Computed values

Task: estimate the HSE result for an O vacancy with added N near the interface of amorphous Al2O3 on amorphous InGaZn4O7 (0.2 Å into the amorphous Al2O3 from interface 1) (remark: one site in one model; this method missed its lab check).
Answer: Fermi-contact term A_iso for N-14, atom of highest spin density, q = +3 19.4 MHz

Q: What does r2SCAN+rVV10 give for a substrate-free HfO₂ film 5 cation layers thick, cut parallel to the (-111) plane of the monoclinic P21/c crystal (pristine surface, (1×2) cell) (remark: not checked against measurements)?
A: The cation layer 1 effective coordination number (layers numbered from the surface, mean of top and bottom) is 5.8, the cation layer 2 effective coordination number (layers numbered from the surface, mean of top and bottom) is 6.8 and the cation layer 3 effective coordination number (layers numbered from the surface, mean of top and bottom) is 6.7.

Task: estimate the PBE0-D3(BJ) on r2SCAN+rVV10 geometries result for one CO2 molecule in a-SiCN:H (39 at.% H, Si₃₆N₂₂C₂₈H₅₄) (most stable site in a single supercell, center 2.13 Å from the nearest unperturbed host atom, shortest guest–host distance d(C–H) = 2.25 Å) (remark: not checked against measurements; the glass is a bond-switching model; for the intact gas, which may also react with the glass).
Answer: incorporation energy E_inc (free-gas reference, negative means bound) -0.32 eV

Q: What does PBEsol on HSE06 geometries give for Co on Ga's site in InGaZnO4 (P2/m) (Ga and Zn ordered in rows, charge +1, spin 3/2, about Cs symmetry, nucleus: Ga with 5 O at 1.86 to 2.14 Å, 3.32 Å from the atom with the most spin, mean of 2 alike) (remark: the ground state is unsure)?
A: The Voronoi atomic spin population ρ is 0.007 electrons.

Q: What does r2SCAN+rVV10//rev-vdW-DF2 give for the reaction CH3CHCH* → CH3CHC* + H* on Al-terminated θ-CuAl2(001) (remark: the same calculation in rev-vdW-DF2 missed its lab check)?
A: The activation energy from the adsorbed reactant is 1.27 eV.

Q: What does r2SCAN+rVV10 give for GaEt3 adsorbed on Ge(100)-(2×1), with one H on each dimer atom (non-dissociative adsorption, θ = 0.78 nm⁻²)?
A: The shortest Ga(adsorbate)-H(surface) bond length is 1.99 angstrom and the largest-magnitude change in Ga-C bond length on adsorption (signed) is 0.015 angstrom.

Q: What does r2SCAN+rVV10 give for one Ti atom on free-standing monolayer 1H-WS2 with a vacancy of one W and three of its S neighbours (cut from the upper face) (where it lands from below)?
A: The QTAIM charge of Ti is 1.45 e, the Hirshfeld spin population of Ti, N↑ − N↓ is 0.29 Bohr magnetons, the M_tot is 2 Bohr magnetons, the minimum Ti–S separation is 2.32 angstrom and the minimum Ti–W separation is 3.06 angstrom.

Q: What does r²SCAN give for a Pt atom (bonded to 12 Pt at 2.74 to 2.85 Å; 4.6 Å into the electrode from the electrode's outer plane) in a stack of monoclinic HfO2(010) between Pt(111) electrodes (remark: one small model of the interface)?
A: The platinum net charge from Bader partitioning of the ground-state density is 0.01 e.

Task: estimate the r2SCAN+rVV10 on rescaled r2SCAN geometries result for the bound N–vacancy pair, with the vacancy on the Ni site, in Ni₃Si (Pm-3m, No. 221) (N adjacent to 5 Ni) (remark: not checked against measurements).
Answer: binding energy E_b between the vacancy and the N interstitial (zero-point vibrations omitted, positive if binding is favourable) 0.90 eV and zero-point-corrected vacancy binding energy E_bind of interstitial N (ZPE from r2SCAN, positive when binding is favorable) 0.91 eV

Task: estimate the HSE result for H_i in a stack of amorphous Al₂O₃ between Mo(110) electrodes at 6.2 excess O per square nanometre (in the electrode, 3.3 Å from interface 1, 8.9×10¹³ cm⁻²) (remark: one site in one model; not checked against measurements).
Answer: defect formation energy, E_F set by the metal electrode, μ from the total energy of the H₂ molecule 0.35 eV

Task: estimate the HSE06 ΔSCF on r2SCAN+rVV10 geometries result for an Al atom (bonded to 2 C and Cl, and to O of the surface) of intact adsorbed AlMe2Cl on (101) face of alpha-cristobalite (SiO₂) bearing 4.9 silicon-bonded CH₃ groups per square nanometer (surface coverage 0.61 nm⁻²) (remark: its lab check passed, but had no case like this; its calibration, in a metal, may not carry over).
Answer: Al 2p3/2 XPS peak position on a binding-energy scale zeroed at the adsorbate-free surface's vacuum level and calibrated with one measured line 78.39 eV

Q: What does rev-vdW-DF2//r2SCAN+rVV10 give for the reaction NH3(g) → N(surface) + 3/2 H2(g) on initially unpassivated aluminum (110) surface with nitrogen adsorbed to an areal density of 17.8 atoms/nm² (0.90 nm² surface cell) (remark: r2SCAN+rVV10 missed its lab check; a rebuilt layer, which a real surface needn't reach)?
A: The cumulative average reaction energy up to this coverage, starting from zero is -1.43 eV.

Q: What does rev-vdW-DF2 give for CH₂CH* → CH₂* + CH* on N/Ti-terminated TiN(100) (remark: not checked against measurements)?
A: The energy change of the surface reaction, each species adsorbed on its own is 1.62 eV.

Task: estimate the r2SCAN molecular dynamics result for the oxygen recoil atom in Al₂O₃ (corundum lattice, 190-atom box at 0 K, 22.6 eV transferred to an atom with 4 bonds to Al, knock-on direction roughly 3° from [-1010], 48° from heading straight at a bonded atom, O atom 2.5 Å ahead lying 0.1 Å off the initial line of flight, single simulation).
Answer: recoil atom displacement after 2.73 fs 0.44 angstrom, recoil atom displacement after 4.1 fs 0.65 angstrom, recoil atom displacement after 5.51 fs 0.85 angstrom, recoil atom displacement after 8.67 fs 1.21 angstrom, recoil atom displacement after 12.81 fs 1.52 angstrom and recoil atom displacement after 19.51 fs 1.82 angstrom

Q: What does HSE give for O interstitial in an amorphous Al₂O₃ stack between TaN(001) electrodes with 4.8 nm⁻² excess O (2.0 Å from the outermost electrode layer at interface 2, areal density 8.0×10¹³ cm⁻²) (remark: one site in one model; the defect moves or rebonds away from this site; includes a wider rearrangement of the stack; not checked against measurements)?
A: The defect formation energy, E_F set by the metal electrode, μ from the total energy of the O₂ molecule is -2.81 eV.

Task: estimate the r²SCAN result for H trapped at a vacancy of Si in TiSi2 (Cmcm) (the lowest of the inequivalent Si sites, H next to 3 Ti and 3 Si).
Answer: ħω_min of the three H normal modes (frozen host) 89 meV, intermediate ħω of the three localized H modes in a rigid host lattice 97 meV and highest vibrational mode energy ħω of H (host atoms fixed) 102 meV

Task: estimate the rev-vdW-DF2 result for the reaction CH2C(O)O* → CH2* + CO2* on Ru(0001) (remark: not checked against measurements).
Answer: energy change of the surface reaction, each species adsorbed on its own 0.28 eV

Q: What does RPBE//rev-vdW-DF2 give for SiBr2I2 adsorbed on Si-terminated TiSi(210) (axes b < c < a) (remark: the same calculation in rev-vdW-DF2 missed its lab check; an adsorbate has partly split; some starts fell apart, so it may be short-lived)?
A: The surface binding energy of the adsorbate, E_b (negative if bound) is -0.60 eV and the energy of formation from HBr(g), SiH₄(g), HI(g) and H₂(g) is -3.07 eV.

Q: What does HSE06 on r2SCAN geometries give for an O atom (bonded to 2 In, 1 Ga and 1 Zn; to 2 In and 1 Ga without the defect; 2.41 Å from the defect) at an O vacancy holding one H (charge -1; as H on metal; the missing O was bonded to 2 In, 1 Ga and 1 Zn; nearest metals Ga at 1.9 Å, Zn at 1.9 Å, In at 2.1 Å, In at 2.3 Å and In at 3.7 Å) in amorphous In-Ga-Zn oxide (In:Ga:Zn = 3:1:2) (remark: such values missed their lab check; a learned potential made the glass; metals trap two of the electrons, and in HSE06 such forms are almost never as stable as charge +1)?
A: The ¹⁷O quadrupole coupling C_Q (eQV_zz/h) is 4.12 MHz.

Q: What does LAK + Boltzmann transport with a constant mean free path give for Hf₅GaSn₃ (P6₃/mcm, No. 193) (at the r2SCAN equilibrium geometry) (remark: the same calculation in r2SCAN missed its lab check; so anisotropic that a polycrystal's value can lie far from the mean)?
A: The single-band carrier concentration at 295 K from the absolute value of the mean R_H is 3.43 ×10²² cm⁻³ and the Hall-effect mobility at 295 K per nm of carrier mean free path is 0.904 cm2/V·s.

Task: estimate the GGA-PBEsol result for polar orthorhombic (Pca21) HfO₂ with Sr on 3.12% of the cation sites and compensating vacancies on 1.56% of the O sites (film constrained in plane to the (111) net of the polar phase, biaxially strained by +2%, own lowest-energy orientation, alloy modeled by one Hf₃₁SrO₆₃ SQS) (remark: not checked against measurements).
Answer: calculated E_g (counting any defect levels) 3.7 eV

Q: What does HSE give for a N–N defect pair (N_O–N_O) in anatase (TiO₂) (lowest-energy structure taken separately for each charge) (remark: an unsure charge correction; the pair may not be bound; its two charges lie on unlike sites or axes; not checked against measurements)?
A: The ε(+2/-2) − E_VBM at ΔV/V = +1.5% (hydrostatic) is 3.025 eV, the thermodynamic transition level ε(+2/-2) relative to the valence band maximum under +2% biaxial strain in the (001) plane is 2.955 eV and the thermodynamic transition level (+2/-2) relative to the valence band maximum, uniaxial stress along [100] giving +1% strain, energetically preferred orientation is 3.002 eV.

Task: estimate the r²SCAN result for F-43m SiGe containing 3.7×10²⁰ cm⁻³ of N_Ge defects (1.56% of Ge sites) (ordered alloy, periodic neutral dopants on 3m-symmetry sites, pristine r2SCAN cell) (remark: not checked against measurements).
Answer: direction-averaged linear strain of the lattice at zero stress -0.238 %, linear lattice strain per unit dopant concentration -6.49 Å^3 and calculated energy gap change attributable purely to doping-induced lattice strain -0.011 eV

Task: estimate the harmonic transition-state theory on optB88-vdW//rev-vdW-DF2 result for the reaction Mo(NH)F6* + H* → Mo(NH)F5* + HF* on Mo/N-terminated β-Mo2N(001) (remark: the same calculation in rev-vdW-DF2 missed its lab check on barriers; only an estimate, as no saddle converged).
Answer: lg(k_f/s⁻¹) at 200 °C, site-normalised, unit coverages 0.9, lg(k_f/s⁻¹) at 300 °C, site-normalised, unit coverages 3.2, lg(k_f/s⁻¹) at 400 °C, site-normalised, unit coverages 4.8 and log10 of the reverse rate coefficient in s⁻¹ per surface site at 300 °C, for unit coverages of the reacting species 3.8

Q: What does rev-vdW-DF2 give for the reaction CH3CH2CHC* → CH3CHCHC* + H* on Ni/Si-terminated NiSi(111)?
A: The transition-state C–H bond length for the bond being broken is 1.49 angstrom, the abs(ν_imag) at the TS, rigid slab is 813 1/cm, the net charge on the adsorbate at the saddle point (Bader partitioning) is -1.62 e and the zero-point energy contribution to the forward activation barrier is -0.17 eV.

Task: estimate the r²SCAN result for polar orthorhombic (Pca21) ZrO2 with Y on 12.5% of the cation sites and compensating vacancies on 3.12% of the O sites, with the dopants filling adjacent cation planes in turn, normal to the polar phase's b axis (stress-free, Zr28Y4O62 cell, single domain, axis 1 the long one and 3 along the polarization as counted from fluorite) (remark: not checked against measurements; the polar phase is strongly distorted).
Answer: stiffness coefficient C11 324 GPa, stiffness coefficient C22 387 GPa, stiffness coefficient C33 384 GPa, stiffness coefficient C23 128 GPa, stiffness coefficient C13 99 GPa and stiffness coefficient C12 118 GPa

Q: What does ωB97M-V//ωB97X-D3(BJ) give for the gas-phase EI fragmentation HfCl₃ + e⁻ → [HfCl₂]⁺ + Cl + 2e⁻ (remark: not checked against measurements)?
A: The thermochemical onset at 0 K is 12.71 eV.

Task: estimate the r2SCAN+rVV10 result for the reaction SiH4(g) → SiH3* + H* (dissociative adsorption; SiH3 goes to the Si atom and H to the Ge atom) at the two atoms of one dimer (bare Si and bare Ge) on clean Si₀.₅Ge₀.₅(001)-(2×1), coherently strained to the Si lattice constant (−2.0%) (2.36 nm² surface cell) (remark: one random arrangement of the alloy).
Answer: transition-state interatomic distance of the Si–Si bond made in the reaction 2.75 angstrom, TS distance between the H and Ge atoms that become bonded 1.69 angstrom, R(Si-H) in the transition-state geometry, bond broken 1.72 angstrom and lower bound on the size of the imaginary frequency along the reaction coordinate at the TS 245 1/cm

Task: estimate the r2SCAN+rVV10 result for a short-circuited Ru(0001)/Hf₀.₅Zr₀.₅O₂(111)/Ru(0001) capacitor with a polar Pca2_1 film (6 cation planes thick, ordered alloy, hcp Ru strained to fit the film, abrupt single-domain model, polarization counted from cubic fluorite, polarized from bottom to top, with one added H atom in the top electrode, one per 45 Å², neutral cell, planes counted from the interface that the polarization points away from) (remark: not checked against measurements).
Answer: average atoms-in-molecules (AIM) charge per cation in cation layer 1 2.57 e, average atoms-in-molecules (AIM) charge per cation in cation layer 2 2.67 e, average atoms-in-molecules (AIM) charge per cation in cation layer 3 2.67 e, average atoms-in-molecules (AIM) charge per cation in cation layer 4 2.67 e, average atoms-in-molecules (AIM) charge per cation in cation layer 5 2.67 e and average atoms-in-molecules (AIM) charge per cation in cation layer 6 2.52 e

Task: estimate the ωB97M-V//ωB97X-D3(BJ) result for gaseous InMe(tBu) (name: (tert-butyl)(methyl)indium) (remark: not checked against measurements).
Answer: VIE 6.58 eV, adiabatic ionization energy (AIE) 5.67 eV, electron affinity (vertical) 0.98 eV, electron affinity E(optimized neutral) − E(optimized anion) 1.36 eV and vertical detachment energy of the anion 1.56 eV

Q: What does scalar-relativistic CCSD(T) give for the isolated neutral Ag–Hg diatomic system (energies in the center-of-mass system, classical scattering by the repulsive branch of the lowest state identified) (remark: not checked against measurements; less sure, as one determinant describes the pair poorly)?
A: The momentum-transport cross section for collisions at 300 eV is 3.76 Å².

Task: estimate the r2SCAN on HSE06 geometries result for As in an interstitial position in diamond cubic Si (charge 0, spin 1/2, about Cs symmetry, nucleus: Si with 1 As at 2.27 Å and 3 Si at 2.28 to 2.37 Å, 2.27 Å from the atom with the most spin) (remark: the isotropic part lacks core polarization).
Answer: ²⁹Si a_iso -6.96 MHz and axial spin-dipolar term b of the ²⁹Si A-tensor (A∥ = a_iso + 2b) -10.7 MHz